DFT results

| Formula | Space group | Method | Volume [Å³ per atom] |
|---|---|---|---|
| trigonal HfZr4WN6 | P3m1, No. 156 | r2SCAN | 11.6 |